| formula | system | method | remark | segregation energy from the film's middle (negative if favorable) [eV per Ti] |
|---|---|---|---|---|
| a free-standing (001) film of 6 cation layers cut from polar orthorhombic (Pca21) ZrO2 | polar axis c, 1×2 cell, with 2 × (OH⁻ added on the positive face and H⁺ added on the negative face), doped with 1 Ti for Zr per 53 Å² cell, dopants in the outermost cation layer at the polarization's positive face | LDA on r2SCAN+rVV10 geometries | the same calculation in r2SCAN+rVV10 missed its lab check | -0.965 |
| m-Hf0.5Zr0.5O2 (-111) slab in vacuum (P21/c, 6 cation layers) | Hf and Zr in alternate planes, bare, doped with 1 Ti for Hf per 44 Å² cell, dopants in the second cation layer | PBEsol on r2SCAN+rVV10 geometries | the same calculation in r2SCAN+rVV10 missed its lab check | 0.022 |
| free-standing HfO2 slab (parent phase: tetragonal P42/nmc, orientation: (101), cation layers: 6) | indexed on a 3.6 × 3.6 × 5.2 Å cell, bare, doped with 1 Ti for Hf per 45 Å² cell, dopants in the second cation layer | r2SCAN on r2SCAN+rVV10 geometries | the same calculation in r2SCAN+rVV10 missed its lab check; the doped film is only metastable | -0.085 |